- W2MoS5Se (space group Cm), sheet, 2 layers: PBE+D3(BJ) (remark: doubtful) electron affinity 4.22 eV
- trigonal platinum disulfide (space group P-3m1, trigonal), freestanding sheet, 1 layer: DFT-LDA ionization potential 6.53 eV
- monoclinic ordered Hg0.25Zn0.75Te0.75Se0.25 (space group Cm, monoclinic): PET-MAD-S 1.6 (machine-learned potential) volume 28.7 Å³/atom
- MgPt2Al, (001) slab, about 10 Å thick (on the ordered crystal's own axes), with Ag for the outermost Mg: optB88-vdW work function 4.80 eV
- Ce2LaO3 (space group P-3m1), neutral La interstitial, 24-atom cell, from the pure elements: r2SCAN+D3(BJ)-ATM (remark: doubtful: it includes the strain energy of another functional's geometry) formation energy 9.39 eV
- rhombohedral ordered In0.8Al0.2P0.6Sb0.4 (space group R3m, rhombohedral), (010) slab, 4.3 Å film: DFT (PBE) electron affinity 3.42 eV
- trigonal cesium hexafluorohafnate (space group P-3m1, trigonal): DFT (PBE) mean electronic relative permittivity 2.216, long-wavelength refractive index (mean over directions) 1.489, birefringence (extraordinary less ordinary index) -0.023
- monoclinic IrCoGeSi (space group P21, monoclinic), neutral iridium antisite on the cobalt site, 32-atom cell, from the pure elements: MACE-MPA-0 (machine-learned potential) formation energy 0.15 eV
- cubic ZrPtSi (space group F-43m, cubic): DFT (PBEsol) lattice constant a 6.072 Å, density 9.330 g/cm³, mean distance to the nearest neighbour 2.629 Å, shortest distance between two atoms 2.629 Å
- orthorhombic palladium diselenide, neutral lithium at an interstitial site, 24-atom cell, Se-rich: PET-MAD-S 1.6 (machine-learned potential) (remark: doubtful: it includes the strain energy of another functional's geometry) formation energy -0.51 eV
- trigonal Cu2Al3 (space group P-3m1, trigonal): DFT (PBEsol) density of states within about 0.2 eV of the Fermi level 0.282 states/eV per atom
- monoclinic ZrSnS2Se2 (space group Pm, monoclinic): PBE+D3(BJ) formation energy -0.93 eV/atom
- tetragonal KNi2Se2 (space group I4/mmm, tetragonal), (100) slab, 3.9 Å film: DFT (PBEsol) density of states within about 0.2 eV of the Fermi level 0.784 states/eV per atom
- monoclinic ordered ScZnIn0.5Ga0.5O4 (space group Cm, monoclinic): DFT (PBEsol) density 5.249 g/cm³, mean distance to the nearest neighbour 1.994 Å, lattice constant a 17.59 Å, lattice constant b 3.346 Å, lattice constant c 5.770 Å, β of the conventional cell 96.63 °
- CdI2-type tin diselenide, freestanding sheet, 1 layer: PET-OMat-S+D3(BJ) (machine-learned potential) cleavage energy 0.36 J/m2
- zinc-blende aluminum arsenide, (110) slab, 12.2 Å film: r2SCAN meta-GGA mean distance to the nearest neighbour 2.437 Å, distance between the film's outermost nuclei 10.47 Å, shortest distance between two atoms 2.417 Å